1. a-InGaZnO<sub>4</sub>, O atom (neighbours Ga at 1.83 Å (which has 4 O), In at 2.11 Å (6 O), In at 2.18 Å (5 O)), pristine, quenched model 8, 1 eV broadening, energies calibrated against the measured ZnO peak: r2SCAN with a full core hole (remark: such values missed their lab check; a learned potential made the glass) O K-edge XANES onset energy at σ = 0.25 Mb 531.59 eV, centroid energy of the O K-edge absorption spectrum between 528 and 548 eV 538.55 eV, O K-edge XAS peak position (1st of 2 peaks) 533.1 eV, energy of the 2nd of 2 peaks in the O K-edge XANES 537.4 eV
2. a-In–Ga–Zn–O with cation ratio In:Ga:Zn = 1:2:1, O atom (neighbours Ga at 1.96 Å (which has 5 O), In at 2.07 Å (5 O), In at 2.12 Å (6 O); 3.97 Å from the defect) at an O vacancy (charge 0; the missing O was bonded to 2 Ga and 1 Zn; nearest metals Zn at 1.6 Å, Ga at 1.6 Å, Ga at 1.6 Å, Ga at 3.1 Å and Ga at 3.3 Å), 1 eV line broadening, absolute energy scale set by the measured peak of ZnO: r2SCAN with half a core hole (remark: such values missed their lab check; a learned potential made the glass) O K-edge XANES onset energy at σ = 0.25 Mb 530.49 eV, centroid energy of the O K-edge absorption spectrum between 528 and 548 eV 538.64 eV, O K-edge XAS peak position (1st of 4 peaks) 533.8 eV, energy of the 2nd of 4 peaks in the O K-edge XANES 535.8 eV, O K-edge XAS peak energy E<sub>peak</sub> (3rd of 4) 541.2 eV, O K-edge NEXAFS peak position (4th of 4) 545.7 eV
3. a-In–Ga–Zn–O with cation ratio In:Ga:Zn = 5:1:6, O atom (neighbours Ga at 2.02 Å (which has 4 O), Zn at 2.03 Å (4 O), In at 2.14 Å (5 O), In at 2.15 Å (5 O); 2.39 Å from the defect) at an O vacancy (charge 0; the missing O was bonded to 1 In, 1 Ga and 2 Zn; nearest metals Ga at 1.7 Å, In at 1.8 Å, Zn at 1.9 Å, Zn at 2.8 Å and Zn at 2.9 Å), 1 eV line broadening, absolute energy scale set by the measured peak of ZnO: LAK with a full core hole on r2SCAN geometries (remark: such values missed their lab check; a learned potential made the glass) O K-edge XANES onset energy at σ = 0.25 Mb 531.73 eV, centroid energy of the O K-edge absorption spectrum between 528 and 548 eV 538.39 eV, O K-edge XAS peak position (1st of 3 peaks) 533.6 eV, energy of the 2nd of 3 peaks in the O K-edge XANES 538.1 eV, O K-edge XAS peak energy E<sub>peak</sub> (3rd of 3) 545.0 eV
4. a-In–Ga–Zn–O with cation ratio In:Ga:Zn = 1:3:2, O atom (neighbours Ga at 1.85 Å (which has 4 O), Ga at 1.85 Å (4 O), Zn at 1.89 Å (3 O); 2.84 Å from the defect) at an O vacancy (charge 0; the missing O was bonded to 2 Ga and 1 Zn; nearest metals Ga at 1.5 Å, Ga at 1.8 Å, Zn at 2.7 Å, Ga at 3.4 Å and Zn at 3.5 Å), 1 eV line broadening, absolute energy scale set by the measured peak of ZnO: r2SCAN with half a core hole (remark: such values missed their lab check; a learned potential made the glass) O K-edge XANES onset energy at σ = 0.25 Mb 533.04 eV, centroid energy of the O K-edge absorption spectrum between 528 and 548 eV 539.19 eV, O K-edge XAS peak position (1st of 3 peaks) 535.8 eV, energy of the 2nd of 3 peaks in the O K-edge XANES 537.6 eV, O K-edge XAS peak energy E<sub>peak</sub> (3rd of 3) 540.6 eV
5. amorphous Ga2O3, O atom (neighbours Ga at 1.81 Å (which has 4 O), Ga at 1.81 Å (4 O); 2.89 Å from the defect) at an O vacancy (charge 0; the missing O was bonded to 3 Ga; nearest metals Ga at 1.4 Å, Ga at 1.5 Å, Ga at 2.3 Å, Ga at 3.2 Å and Ga at 3.6 Å), 1 eV broadening, energy scale calibrated to ZnO's measured peak: LAK with a full core hole on r2SCAN geometries (remark: such values missed their lab check; a learned potential made the glass) O K-edge XANES onset energy at σ = 0.25 Mb 531.82 eV, centroid energy of the O K-edge absorption spectrum between 528 and 548 eV 538.25 eV, O K-edge XAS peak position (1st of 4 peaks) 533.8 eV, energy of the 2nd of 4 peaks in the O K-edge XANES 535.5 eV, O K-edge XAS peak energy E<sub>peak</sub> (3rd of 4) 542.5 eV, O K-edge NEXAFS peak position (4th of 4) 547.0 eV
6. a-In–Ga–Zn–O with cation ratio In:Ga:Zn = 3:1:2, O atom (of a hydroxyl; neighbours In at 2.20 Å (which has 6 O), In at 2.23 Å (6 O), In at 2.27 Å (5 O); H at 0.999 Å; 1.0 Å from the defect) at interstitial H (charge +1; as a hydroxyl; nearest metals In at 2.6 Å, In at 2.6 Å, In at 2.7 Å, Ga at 2.8 Å and Ga at 2.9 Å), 1 eV line broadening, absolute energy scale set by the measured peak of ZnO: LAK with a full core hole on r2SCAN geometries (remark: such values missed their lab check; a learned potential made the glass) O K-edge XANES onset energy at σ = 0.25 Mb 533.51 eV, centroid energy of the O K-edge absorption spectrum between 528 and 548 eV 539.42 eV, O K-edge XAS peak position (1st of 2 peaks) 535.0 eV, energy of the 2nd of 2 peaks in the O K-edge XANES 539.4 eV
7. a-In–Ga–Zn–O with cation ratio In:Ga:Zn = 1:1:2, O atom (of a hydroxyl; neighbours Ga at 1.91 Å (which has 4 O), Zn at 2.00 Å (4 O); H at 0.968 Å; 0.97 Å from the defect) at interstitial H (charge +1; as a hydroxyl; nearest metals Ga at 2.4 Å, Zn at 2.5 Å, Ga at 3.2 Å, In at 3.3 Å and In at 3.6 Å), 1 eV line broadening, absolute energy scale set by the measured peak of ZnO: r2SCAN with half a core hole (remark: such values missed their lab check; a learned potential made the glass) O K-edge XANES onset energy at σ = 0.25 Mb 534.55 eV, centroid energy of the O K-edge absorption spectrum between 528 and 548 eV 540.04 eV, O K-edge absorption peak energy (single peak) 537.8 eV
8. amorphous In-Ga-Zn oxide (In:Ga:Zn = 1:3:6), O atom (neighbours Ga at 1.87 Å (which has 4 O), Ga at 1.91 Å (4 O), Ga at 1.91 Å (4 O)), defect-free, quenched sample 3, 1 eV broadening, energy scale calibrated to ZnO's measured peak: r2SCAN with half a core hole (remark: such values missed their lab check; a learned potential made the glass) O K-edge XANES onset energy at σ = 0.25 Mb 533.28 eV, centroid energy of the O K-edge absorption spectrum between 528 and 548 eV 539.16 eV, O K-edge XAS peak position (1st of 3 peaks) 535.6 eV, energy of the 2nd of 3 peaks in the O K-edge XANES 537.8 eV, O K-edge XAS peak energy E<sub>peak</sub> (3rd of 3) 546.6 eV
9. a-In–Ga–Zn–O with cation ratio In:Ga:Zn = 1:1:4, O atom (neighbours Zn at 2.08 Å (which has 4 O), Zn at 2.12 Å (5 O), In at 2.15 Å (6 O), In at 2.18 Å (6 O)), pristine, quenched model 2, 1 eV broadening, energies calibrated against the measured ZnO peak: LAK with a full core hole on r2SCAN geometries (remark: such values missed their lab check; a learned potential made the glass) O K-edge XANES onset energy at σ = 0.25 Mb 531.43 eV, centroid energy of the O K-edge absorption spectrum between 528 and 548 eV 538.20 eV, O K-edge XAS peak position (1st of 3 peaks) 533.4 eV, energy of the 2nd of 3 peaks in the O K-edge XANES 537.5 eV, O K-edge XAS peak energy E<sub>peak</sub> (3rd of 3) 540.0 eV